Within r²SCAN+U, VNaF4 (P21/c, monoclinic) is found to have an occupation n_3d per V atom of 2.9, an occupied V 3d band center relative to the valence band maximum of -2.34 eV, an occupation n_2p per F atom of 5.7 and an occupied F 2p band center relative to the valence band maximum of -4.72 eV.

Within DFT-HSE06, Ho4RuBr5 (P42/nnm) (remark: 4f levels left out) is found to have a calculated VBM–CBM gap of 0.75 eV.

Pd3SbO8 (R-3m, rhombohedral) was studied in DFT-r2SCAN, where its average volume per atom equals 13.6 A^3/atom.

Ru3Ho2Ge5 (Ibam, orthorhombic) was studied in DFT-r2SCAN, where its CIELAB lightness equals 73, its redness (a*) equals -2, its colour coordinate b* equals 0.00 and its colour coordinate C* (CIELAB) equals 2.